DFT results

CdBe2Se3 (Fdd2, No. 43) by r²SCAN → E_hull 52 meV per atom, cohesive energy E_c 3.54 eV/atom, ρ 4.96 g/cm3
CaVSb2O8 (Cmmm, No. 65) by r²SCAN+U → m_e* 0.62 m_e
NbFe6Ge6 (P6/mmm, No. 191) by r²SCAN → ε_2 at 3 eV excluding the intraband (Drude) term 18, ε_2 at 5 eV excluding the intraband (Drude) term 13
LiTbSe2 (R-3m, No. 166) by r²SCAN shifted to the HSE06 gap → n_∞ 2.46, high-frequency relative permittivity 6.07, real refractive index (589 nm) 2.63, long-wavelength birefringence 0.107, optical birefringence at 589 nm 0.144, energy at which direct absorption first reaches 1 per micrometre 3.52 eV